First-principles data

hybrid DFT (HSE06) gives the point defect F_S in wurtzstannite copper zinc tin sulfide (Wyckoff site 2a, x = 0, y = 0.32, z = 0.87) (remark: further charges may be stable) a transition level ε(+/-) measured from the VBM of 0.79 eV and a transition level ε(+/-) measured down from the CBM of 0.43 eV.